compound	space group	functional	result
Sc1 Ti1 Zn2	P4/mmm	r²SCAN	mean combined spin moment of each Ti atom and the polarization it induces 1.08 μ_B
Au1 Rb1 Se3 U1	Cmcm	r2SCAN+rVV10 shifted to the HSE06 gap	long-wavelength refractive index 2.51; high-frequency dielectric constant ε∞ 6.32; index of refraction at 589 nm 2.86; Δn(λ → ∞) 0.336; Δn(589 nm) 0.738; E_onset (direct absorption, α = 1/μm) 2.20 eV